Simulation summary

crystal  system  theory  remark  trap energy ET − EV for the +1/0 transition, with respect to the Si0.25Ge0.75 valence band [eV]
interstitial H near the interface of SiO2 on relaxed Si0.25Ge0.75(001)  2.8 Å from interface 2 in a-SiO2, bonded to 1 Ge for q = +1 and to 1 H for q = -1  TASK  one site in one model; one charge is only metastable; the defect moves or rebonds away from this site; its depth differs with its charge; the same calculation in HSE06 missed its lab check  -0.80